Crystal & Space group & System & experiment & Method & Result \\
\hline
tetragonal Na$_{2}$YIr$_{4}$Si$_{4}$ (sodium yttrium iridium silicide) & I4/mmm & - & - & r²SCAN & density 8.63 g/cm³; energy above competing phases 41 meV/atom; cohesive energy 5.66 eV/atom; states at Fermi level 0.44 per eV per atom \\
hexagonal Hf$_{2}$PbC (hafnium lead carbide) & P6$_{3}$/mmc & - & - & r²SCAN & density 13.32 g/cm³; cohesive energy 6.51 eV/atom; states at Fermi level 0.36 per eV per atom \\
tetragonal Ag$_{2}$BiCu$_{4}$O$_{8}$ (silver bismuth copper oxide) & I4/mmm & - & - & r²SCAN & density 6.20 g/cm³; energy above competing phases 88 meV/atom; cohesive energy 3.71 eV/atom; states at Fermi level 0.33 per eV per atom \\
monoclinic Cl$_{8}$Co$_{12}$Hg$_{2}$O$_{41}$Si$_{16}$ & Cm & - & - & r2SCAN+U+rVV10 & density 3.02 g/cm³; energy above competing phases 39 meV/atom \\
CsGdF4 & Pnma & - & - & r²SCAN & density 6.09 g/cm³; energy above competing phases 22 meV/atom; cohesive energy 5.29 eV/atom \\
rhombohedral C$_{16}$Ge$_{6}$Sn$_{2}$Ta$_{11}$Ti$_{9}$ & R$\bar{3}$m & - & - & GGA-PBEsol & density 9.77 g/cm³; energy above competing phases 27 meV/atom; states at Fermi level 0.32 per eV per atom \\
monoclinic Ca$_{2}$Zr$_{3}$O$_{8}$ (calcium zirconium oxide) & C2/m & - & - & r²SCAN & density 4.30 g/cm³; energy above competing phases 59 meV/atom; cohesive energy 6.95 eV/atom \\
HfTaMoO6 & P21/c & - & - & r2SCAN+U+rVV10 & density 8.54 g/cm³; energy above competing phases 37 meV/atom \\
monoclinic Y$_{5}$TaN$_{6}$ (yttrium tantalum nitride) & C2/m & - & - & GGA-PBEsol & density 7.36 g/cm³; energy above competing phases 3 meV/atom; states at Fermi level 0.19 per eV per atom \\
Cs3KRa4Bi4Te4O24 & P-42m & - & - & GGA-PBEsol & density 8.08 g/cm³ \\
Ba2Gd5Te7 & I4/mmm & - & - & r²SCAN & density 6.87 g/cm³; energy above competing phases 122 meV/atom; cohesive energy 4.49 eV/atom; states at Fermi level 0.61 per eV per atom \\
triclinic Ni$_{7}$Ga$_{2}$O$_{10}$ (nickel gallium oxide) & P$\bar{1}$ & - & - & r2SCAN+U & density 6.51 g/cm³ \\
chalcopyrite CuInS$_{2}$ & I$\bar{4}$2d & - & density = 4.74 g/cm³ (roquesite, X-ray density) & r²SCAN & density 4.75 g/cm³; energy above competing phases -43 meV/atom; cohesive energy 3.68 eV/atom \\
monoclinic LiTl$_{5}$Ag$_{4}$S$_{10}$ (lithium thallium silver sulfide) & Pc & - & - & r2SCAN+rVV10 & density 5.93 g/cm³; energy above competing phases 21 meV/atom; cohesive energy 3.15 eV/atom \\
rhombohedral K$_{4}$ZnAs$_{2}$ (potassium zinc arsenide) & R$\bar{3}$m & - & - & r2SCAN+rVV10 & density 2.48 g/cm³; energy above competing phases -49 meV/atom; cohesive energy 2.22 eV/atom \\
MgTaAl2 & P4/mmm & - & - & r²SCAN & density 6.13 g/cm³; energy above competing phases 157 meV/atom; cohesive energy 4.32 eV/atom; states at Fermi level 0.43 per eV per atom \\
tetragonal BeCu$_{2}$SiTe$_{4}$ & I$\bar{4}$ & - & - & r2SCAN+rVV10 & density 5.67 g/cm³; energy above competing phases 6 meV/atom; cohesive energy 3.57 eV/atom \\
orthorhombic ThCo$_{2}$Si (thorium cobalt silicide) & Cmcm & - & - & vdW-DF-cx & density 9.86 g/cm³; energy above competing phases -34 meV/atom; states at Fermi level 0.71 per eV per atom \\
Cs3RbLi3Te3 & P4/nmm & - & - & GGA-PBEsol & density 3.78 g/cm³; energy above competing phases 31 meV/atom; states at Fermi level 0.13 per eV per atom \\
rhombohedral TiW$_{3}$C$_{4}$ (titanium tungsten carbide) & R$\bar{3}$m & - & - & r²SCAN & density 13.07 g/cm³; energy above competing phases 68 meV/atom; cohesive energy 7.71 eV/atom; states at Fermi level 0.16 per eV per atom \\
Hf7TeO16 & P21 & - & - & r²SCAN & density 9.50 g/cm³; cohesive energy 7.29 eV/atom \\
trigonal Na$_{2}$Zn$_{2}$Al$_{7}$P$_{9}$ (sodium zinc aluminum phosphide) & P3m1 & - & - & r2SCAN+rVV10 & density 2.67 g/cm³; energy above competing phases 22 meV/atom; cohesive energy 3.85 eV/atom \\
tetragonal Ag$_{2}$As$_{2}$Si & I$\bar{4}$2d & - & - & r2SCAN+rVV10 & density 6.44 g/cm³; energy above competing phases 63 meV/atom; cohesive energy 3.46 eV/atom \\
Zn9In(CN2)10 & P1 & no spin & - & r²SCAN & density 3.42 g/cm³ \\